Calculated properties

With GGA-PBEsol, we obtain for the Si vacancy on the Si/Ti-terminated (001) surface of FeB-type TiSi (ideal cut, lowest-energy termination) (remark: not checked against measurements; this ideal face wouldn't be stable in equilibrium) an effective formation energy (against the bulk, stoichiometric crystal at 300 °C) of 1.46 eV.